Simulation summary

| Compound | Space group | Case | Functional | Result |
|---|---|---|---|---|
| Cs2SnHgBr6 | R-3, No. 148 | +1.2% (0001) biaxial strain | GGA-PBEsol | volume 36.0 Å³/atom |
| GeSn2S5Se | P3m1, No. 156 | - | DFT-LDA | calculated direct band gap 0.735 eV |